Computed values

Formula & Symmetry & System & Functional & Result \\
\hline
TaTiC$_2$ & R-3m & same cell size and shape as WTiC$_2$ & DFT (PBE) & density of states within about 0.2 eV of the Fermi energy 0.291 states/eV per atom; Fermi-surface average of v$_F$ 6.868 10⁵ m/s \\
AuNi$_3$In$_2$ & P-6m2 & - & revPBE & density of states within about 0.2 eV of the Fermi energy 0.574 states/eV per atom \\
RuCoAl$_2$ & Fm-3m & uniaxial strain ∥ [111]: -0.8% & DFT (PBEsol) & density of states within about 0.2 eV of the Fermi energy 0.516 states/eV per atom; Fermi-surface average of v$_F$ 4.656 10⁵ m/s; elastic strain energy 0.836 meV per atom; stress along the uniaxial loading direction (positive for tension) -2.701 GPa \\
AgNiAsBr & R3m & under 4.5 GPa pressure & RPBE & density of states within about 0.2 eV of the Fermi energy 0.619 states/eV per atom; Fermi-surface average of v$_F$ 3.430 10⁵ m/s \\